Within HSE12s+SOC, a (001) film of AuBi (about 12 Å thick, with Pd for the outermost Au) is found to have a work function of 4.4 eV.
Within PBEsol, tetragonal ordered W0.4Mo0.6 (I4/mmm, #139) is found to have a volume of 15 Å³/atom.
Within r2SCAN, monoclinic Sc3Ga4AlAs8 (Pm, #6) is found to have a volume of 25 Å³/atom.
the hexagonal Zr4ZnGaC2 (11-20) surface (P-6m2, #187) (4.9 Å film) was studied in r2SCAN, where its mean distance to the nearest neighbour equals 2.287 Å, its distance between the film's outermost nuclei equals 3.223 Å and its shortest distance between two atoms equals 2.142 Å.